Simulation summary

1. monocation [Mg(C<sub>2</sub>H<sub>3</sub>O<sub>2</sub>)(H<sub>2</sub>O)<sub>5</sub>]⁺ in water solution, octahedral, singlet, ligand bound by 1 carboxyl O; ligand, in any protonation state: acetate: B3LYP-D4/C-PCM with 12 explicit outer waters average Mg–O bond distance for coordinated carboxy groups 2.091 angstrom, average Mg–O<sub>w</sub> bond distance 2.102 angstrom, number of H-bonds donated to outer-shell waters 9, H-bond count with outer waters (solute as acceptor) 5
2. aqueous [Mg(C2O4)(H2O)4], octahedral, singlet, ligand bound by 2 carboxyl O; ligand, in any protonation state: oxalate: B3LYP-D4/C-PCM with 12 explicit outer waters average Mg–O bond distance for coordinated carboxy groups 2.081 angstrom, average Mg–O<sub>w</sub> bond distance 2.091 angstrom, number of H-bonds donated to outer-shell waters 8, H-bond count with outer waters (solute as acceptor) 5